Simulation summary

| formula | symmetry | case | method | remark | result |
|---|---|---|---|---|---|
| SiC | F-43m | Ta_Si substitutional defect at a 30° Shockley partial with Si core, Burgers vector 1/6⟨112⟩, line along ⟨110⟩, glide plane (111), core structure: glide set, with its core atoms paired along the line, one defect per 12.3 Å of line | HSE06 on r2SCAN geometries | not checked against measurements | most stable charge state at the dislocation core with the Fermi level at mid-gap 1 e; most stable charge state in the bulk with the Fermi level at mid-gap 1 e; charge transition level ε(+1/0) at the dislocation core, relative to the bulk VBM 2.19 eV |
| nickel interstitial in amorphous TiSi<sub>2</sub>O<sub>6</sub> | - | Fermi level at mid-gap | DFT-r2SCAN | not checked against measurements; a learned potential made the glass | most stable charge state 2 e |
| BP | F-43m | Cu_i at the B-terminated core of the 30° Shockley partial, Burgers vector 1/6⟨112⟩, line along ⟨110⟩, glide plane (111), core structure: glide set, with its core atoms paired along the line, one defect per 12.8 Å of line | HSE06 on r2SCAN geometries | not checked against measurements | most stable charge state at the dislocation core with the Fermi level at mid-gap 1 e; most stable charge state in the bulk with the Fermi level at mid-gap 1 e |
| extra antimony atom in amorphous hydrogenated silicon carbide (a-SiC:H) with H content of 42% | - | Fermi level at mid-gap | DD-PBE0 on r2SCAN geometries | not checked against measurements; the glass is a bond-switching model | most stable charge state 0.00 e |
| AlAs | F-43m | Be_Al substitutional defect at a 30° Shockley partial with As core, Burgers vector 1/6⟨112⟩, line along ⟨110⟩, glide plane (111), core structure: glide set, with its core atoms paired along the line, one defect per 16.1 Å of line | HSE06 on r2SCAN geometries | not checked against measurements | most stable charge state at the dislocation core with the Fermi level at mid-gap -1 e; most stable charge state in the bulk with the Fermi level at mid-gap -1 e |
| BAs | F-43m | Si on B's site at the As core of the 30° Shockley partial, Burgers vector 1/6⟨112⟩, line along ⟨110⟩, glide plane (111), core structure: glide set, with its core atoms paired along the line, one defect per 13.5 Å of line | HSE06 on r2SCAN geometries | not checked against measurements | most stable charge state at the dislocation core with the Fermi level at mid-gap -1 e; most stable charge state in the bulk with the Fermi level at mid-gap 1 e |